Calculations on the band of the Si-C stretch of CH2 bonded to C and Si (mixed with the skeletal bend at Si bonded to C, two Cl and N; 2 modes per cell) at the reacting site after the step N-H* + Si(nPr)Cl3 → N-Si(nPr)Cl2* + HCl on β-Si3N4(0001) with 6.0 NH2/nm² and 6.0 NH/nm² (simulation cell of 1.5 nm²) with PBEsol (remark: such values missed their lab check in r2SCAN+rVV10; the product may have lower forms) yield a harmonic wavenumber (intensity-weighted mean) of 728 cm-1.

With LAK on r2SCAN geometries, we obtain for a Zn atom (neighbours O at 1.86, 1.87 and 1.94 Å; nearest metal Zn at 3.07 Å; 2.03 Å from the defect) at an O vacancy (charge +2; the missing O was bonded to 1 In and 3 Zn; nearest metals In at 2.0 Å, Zn at 2.0 Å, Zn at 2.3 Å, Zn at 3.1 Å and Zn at 3.2 Å) in a-InGaZnO4 (low density, 4.75 g/cc) (remark: such values missed their lab check; a learned potential made the glass) a quadrupole coupling C_Q of ⁶⁷Zn of 58.0 MHz and a field-gradient asymmetry η of 0.30.

Calculations on GeLuNi (Pnma) (r2SCAN-relaxed structure, b < a < c) with r2SCAN yield a ballistic conductance per area (across the (001) plane) of 0.350 ×10¹⁵ S/m², a ballistic conductance per area (across the (100) plane) of 0.426 ×10¹⁵ S/m², a ballistic conductance per area (across the (010) plane) of 0.610 ×10¹⁵ S/m², a ballistic conductance per area (across the (110) plane) of 0.556 ×10¹⁵ S/m², a ballistic conductance per area (across the (101) plane) of 0.396 ×10¹⁵ S/m² and a ballistic conductance per area (across the (011) plane) of 0.562 ×10¹⁵ S/m².

Calculations on sodium at an interstitial site (Na_i) in tausonite (strontium titanium oxide) with r2SCAN yield a Bader charge of the Na atom (defect charge +1) of 0.82 e.

With ωB97M-V/SMD//B3LYP-D4 with no outer waters, we obtain for the aqueous species Au(C2O4)(H2O)2⁺ (square planar, singlet, ligand bound by 2 carboxyl O; ligand, in any protonation state: oxalate) a HOMO energy of -10.960 eV, a LUMO energy (may be a diffuse state) of -2.330 eV, a continuum solvation energy of -466.2 kJ/mol and a dipole moment (about the center of mass) of 22.59 D.

With r2SCAN-D4//ωB97M-V, we obtain for the gas-phase reaction CoCl2(tmeda) + H2 → CoHCl(tmeda) + HCl (tmeda: tetramethylethylenediamine) (remark: not checked against measurements; the saddle lies below the separated products; oxidative addition wasn't searched) an activation enthalpy at 298 K (one step, from separated reactants) of 101.1 kJ/mol.

With r2SCAN+rVV10, we obtain for HfCl4 adsorbed on a full inhibitor layer of aniline (bound by aniline → C6H6N* + ½ H2; 4.5 per nm²) on TiN (100), bare (supercell area of 1.78 nm²) a shortest distance from the molecule's Hf to an inhibitor's C of 2.87 Å, a height of the precursor's Hf above the undisturbed layer's top heavy atom of 2.5 Å and a net Bader charge of the adsorbed molecule of -0.07 e.

Calculations on an O atom (bonded to 3 In; 2.58 Å from the defect) at interstitial H (charge -1; as H on metal; nearest metals In at 2.0 Å, In at 2.0 Å, In at 2.6 Å, In at 2.8 Å and In at 3.4 Å) in In2O3 (amorphous) with r2SCAN (remark: not checked against measurements; a learned potential made the glass; usually not the lowest form at this charge; without the cell's charged background, about 0.2 eV higher per unit of positive charge; with the core hole its sign may differ) yield an initial-state O 1s binding-energy shift (relative to its element's mean in the defect-free film) of 0.14 eV and an initial-state O 1s binding-energy shift (relative to the same atom without the defect) of -0.09 eV.

With r2SCAN+rVV10, we obtain for polar o-HfO2 with 9.38% of the cations replaced by Pb and 4.69% of the O sites left vacant as compensation (zero pressure, single Hf29Pb3O61 SQS realization, lowest switching path found with all atoms free to move independently, 32 f.u.) (remark: not checked against measurements) a switching barrier of 51.4 meV per formula unit.

Calculations on AlN (wurtzite), Lu content 16.7% of cation sites ((0001) film, equibiaxial strain -2%, one SQS realization, cell contents Al40Lu8N48) with HSE06 on r2SCAN+rVV10 geometries (remark: this method missed its lab check) yield a theoretical band gap (counting any defect levels) of 5.04 eV.

Calculations on a boron–chlorine defect pair (B_Si–Cl_C) in 4H-carborundum (4H, q = +2, Cs symmetry) with HSE06 at r2SCAN's lattice yield a mean distance from B to 3 C neighbours (for the defect's B) of 1.643 Å.

With rev-vdW-DF2, we obtain for *CHC(O)CC(C)O → *CC(O)CC(C)O + *H over Mo(321) a C-H distance in the transition state (breaking bond) of 1.64 Å, a magnitude of the transition state's imaginary frequency (rigid slab) of 1068 cm-1, a net Bader charge on the adsorbate in the transition state of -3.55 e and a zero-point correction to the forward barrier of -0.18 eV.

Calculations on a free-standing [001] NW (diameter 0.77 nm) of moly disilicide (I4/mmm) (27 atoms per unit cell, composition Mo9Si18) with r2SCAN (remark: not checked against measurements) yield an excess energy over the bulk crystal (0 K) of 1.007 eV/atom and an excess energy per nominal surface area (0 K) of 2.31 J/m².

Calculations on the first intermediate in HCl-induced Ge–O bond rupture in water for a GeCl(OH)2–OGeH3 cluster representing GeO2 (3 further explicit waters, etchant at 1 mol/L, its parts already together, associative path; at this point: adduct) with ωB97M-V/SMD//B3LYP-D4 yield a Ge-O Wiberg bond order (bond to the leaving group) of 0.70, an intrinsic atomic orbital charge on the central Ge of 1.49 e and an intrinsic atomic orbital charge on the leaving O of -0.89 e.

Calculations on O-deficient site (V_O) with added H close to the a-HfO2/a-In2O3 interface (5.4 Å deep in a-HfO2, measured from interface 1) with TASK (remark: one site in one model; shallow levels aren't counted; the passivant doesn't stay bonded at the defect; includes a wider rearrangement of the stack) yield a stable charge across the gap of amorphous In2O3 of 3 e.

With PBE0-D3(BJ)//ωB97X-D3(BJ), we obtain for gaseous CoCl(NH2) (name: amidochlorocobalt) (remark: not checked against measurements; a ground state's spin is unsure) an adiabatic ionization energy of 9.07 eV.

Calculations on substitutional Hf at a site 2.3 Å below the Pt(111) surface with r2SCAN+rVV10 on rescaled rev-vdW-DF2 geometries (remark: the same calculation in rev-vdW-DF2 missed its lab check on pure metals) yield a substitution energy (Hf taken from solid Hf, Pt returned to solid Pt) of -5.37 eV and a segregation energy (from the like site 4.6 Å deep, negative if this site is favored) of -0.45 eV.

Calculations on the Σ11 (332)[1-10] symmetric tilt grain boundary in fcc Rh with RPBE (remark: the same calculation in r2SCAN missed its lab check) yield a grain boundary energy of 1.068 J/m².

With ωB97M-V//ωB97X-D3(BJ), we obtain for dissociative electron attachment to gas-phase CF3CN forming CN⁻ and CF3 (parent molecule: trifluoroacetonitrile) (remark: not checked against measurements) a thermochemical threshold energy at 0 K of 0.93 eV.

Calculations on P42/nmc tetragonal ZrO2 containing 12.5% gadolinium and 12.5% niobium on the metal sites (zero stress, one Zr24Gd4Nb4O64 special quasirandom structure (SQS)) with PBEsol (remark: the same calculation in r2SCAN+rVV10 missed its lab check) yield a mean static permittivity (at fixed strain) of 38.4, a lowest principal static permittivity (at fixed strain) of 25.2, a middle principal static permittivity (at fixed strain) of 43.6 and a highest principal static permittivity (at fixed strain) of 46.5.

Calculations on gaseous MoO2Cl(OEt) (name: chloro(ethoxo)dioxomolybdenum) with CCSD(T)//ωB97X-D3(BJ) (remark: not checked against measurements; the ion is at best metastable) yield an adiabatic ionization energy of 10.59 eV.

With transition-state theory on HSE06-D3(BJ)//r2SCAN+rVV10, we obtain for the reaction SiH4(g) + H* → SiH3* + H2(g) (exchange with a surface group; the molecule's H atom bonds to the surface group's H atom, and the rest of the molecule stays on the surface) at a surface N atom on H-terminated GaN(000-1) (θ_H = 0.75 ML, cell area 1.05 nm²) (remark: not checked against measurements) a log10 of the rate of crossing the barrier in s⁻¹ (from the gas at 1 Torr, per free site, 700 °C) of 1.7, a log10 of the rate of crossing the barrier in s⁻¹ (from the gas at 1 Torr, per free site, 900 °C) of 2.0, a log10 of the rate of crossing the barrier in s⁻¹ (from the gas at 1 Torr, per free site, 1100 °C) of 2.1, a log10 of the rate constant of crossing the barrier in s⁻¹ (from the adsorbed state, 700 °C) of 9.0, a log10 of the rate constant of crossing the barrier in s⁻¹ (from the adsorbed state, 900 °C) of 9.6 and a log10 of the rate constant of crossing the barrier in s⁻¹ (from the adsorbed state, 1100 °C) of 10.1.

Calculations on a pair of neutral Cl and As atoms in vacuum (lowest-lying state found, measured from the free-atom dissociation limit) with scalar-relativistic ωB97M-V (remark: not checked against measurements) yield an interaction energy (1.8 Å apart) of -1.485 eV and an interaction energy (2 Å apart) of -2.992 eV.

Calculations on CH3C(C)O(ads) → CH3CO(ads) + C(ads) on Ir(111) with harmonic transition-state theory on RPBE//rev-vdW-DF2 yield a log10 of the forward rate constant in s⁻¹ (200 °C) of 1.7, a log10 of the forward rate constant in s⁻¹ (300 °C) of 3.4, a log10 of the forward rate constant in s⁻¹ (400 °C) of 4.6 and a log10 of the backward rate constant in s⁻¹ (300 °C, per site at unit coverages) of 5.1.